According to r2SCAN+rVV10, tetragonal FeRuS₂ (No. 115) has an interband ε2 (3 eV) of 12 and an interband ε2 (5 eV) of 2.8.